{"compound": "USeTe", "space_group": "Pnma", "system": "(110) surface, 3.7 Å film", "method": "r2SCAN meta-GGA", "largest spin moment on one atom [μB]": 2.217}
{"compound": "LaZr7Si4", "space_group": "Imma", "system": "distant pair", "method": "mBEEF", "density of states within about 0.4 eV of the Fermi level [states/eV per atom]": 0.712}
{"compound": "MnPd2O6", "space_group": "P-31m", "method": "rVV10", "net moment [μB/atom]": 0.33}
{"compound": "NaAuO2", "space_group": "Cmcm", "method": "GW (G₀W₀@r2SCAN)", "calculated widest gap near the Fermi level [eV]": 3.121, "calculated gap between filled and empty levels [eV]": 3.121}
{"compound": "YbCoNiSi2", "space_group": "F222", "method": "HSE06 hybrid DFT", "net moment [μB/atom]": 0.22}
{"compound": "RbIrTe2", "space_group": "R-3m", "system": "(11-20) surface, 10.3 Å film", "method": "DFT-LDA", "ionization energy [eV]": 3.43}
{"compound": "ZnInSn", "space_group": "F-43m", "system": "Al at the Zn position, substitution level 1/8", "method": "r2SCAN+SOC", "remark": "doubtful: it includes the strain energy of another functional's geometry", "substitution energy [eV]": 0.19}
{"compound": "Zr3Ti3CoS2", "space_group": "P-62m", "method": "r2SCAN meta-GGA", "volume [Å³/atom]": 16.2}
{"compound": "Y2Sc3In2N7", "space_group": "I4mm", "method": "r2SCAN meta-GGA", "energy of formation [eV/atom]": -1.46}
{"compound": "Rh2CoRu5Ni4", "space_group": "Cm", "method": "SevenNet-0 (machine-learned potential)", "bulk modulus [GPa]": 238}
{"compound": "MgGa", "space_group": "P-6m2", "method": "r2SCAN meta-GGA", "energy of formation [eV/atom]": -0.06, "measured": "MgGa (I41/a): formation enthalpy = -26 kJ/mol, or -0.13474 eV/atom (referred to solid Mg and solid Ga)"}
{"compound": "Mg2ZrTiO6", "space_group": "R3", "method": "DFT (PBEsol)", "mean electron mass [m_e]": 3.99}
{"compound": "YPdZn4", "space_group": "F-43m", "system": "Hf substituting for Y, 1 in 4", "method": "r2SCAN meta-GGA", "remark": "doubtful: the cells may differ in a second way, such as a distortion that only some of them made, so their differences needn't come from the stated change", "lattice constant a [Å]": 7.275, "mean distance from the doped site to its 16 nearest neighbours [Å]": 2.942, "change in volume per atom [%]": -0.696}
{"compound": "InSnSb", "space_group": "P3m1", "system": "(11-20) surface plane, 10.7 Å thick film", "method": "r2SCAN meta-GGA", "mean distance to the nearest neighbour [Å]": 2.952, "distance between the film's outermost nuclei [Å]": 8.959, "shortest distance between two atoms [Å]": 2.892}
{"compound": "YBiO4", "space_group": "P2/c", "method": "SevenNet-0+D3(BJ) (machine-learned potential)", "remark": "without LO-TO splitting", "top optical phonon [cm-1]": 599}
{"compound": "In6HgTe4", "space_group": "P-1", "system": "(110) surface, 12.1 Å film", "method": "r2SCAN meta-GGA", "density of states within about 0.2 eV of the Fermi level [states/eV per atom]": 0.236}